First-principles data

We ran DFT-r2SCAN on a neutral Si vacancy (V_Si) in RuSiTa [Pnma, No. 62] (24-atom supercell, referenced to the pure elements) and found that its defect formation energy is 3.88 eV.

We ran DFT-PBEsol on a (001)-oriented B12Lu surface [Fm-3m, No. 225] (11.1 Å slab) and found that its density of states within about 0.2 eV of the Fermi level is 0.169 states/eV per atom.

When a (001)-oriented AgCaS3Y surface [P21/m, No. 11] (8.8 Å slab) is calculated with HLE17, the electron affinity is 4.53 eV.

We ran DFT-r2SCAN on a (10-10)-oriented RhRu5 surface [R32, No. 155] (6.7 Å slab) and found that its mean distance to the nearest neighbour is 2.550 Å, its distance between the film's outermost nuclei is 5.330 Å and its shortest distance between two atoms is 2.514 Å.